Calculated properties

[HSE06 on r2SCAN+rVV10 geometries] a free-standing (100) film of 2 cation layers cut from antipolar orthorhombic (Pbca) ZrO2, indexed on a 10.1 × 5.3 × 5.1 Å cell, bare (remark: not checked against measurements): surface energy γ (mean of both faces) = 1.58 J m⁻², total energy relative to the bulk m-phase (P21/c) = 1378.2 meV per cation, E_rel of the parent crystal (reference: bulk monoclinic P21/c) = 55.1 meV per cation, magnitude of the vacuum-level offset between the two faces = 0.00 eV
[one-shot HSE06 on r2SCAN+rVV10 orbitals and geometries] a free-standing (010) film of 6 cation layers cut from polar orthorhombic (Pca21) HfO2, polar axis c, in-plane lattice relaxed, with areas as cut, bare (remark: not checked against measurements): surface energy γ (mean of both faces) = 1.91 J m⁻², total energy relative to the bulk m-phase (P21/c) = 595.7 meV per cation, E_rel of the parent crystal (reference: bulk monoclinic P21/c) = 71.9 meV per cation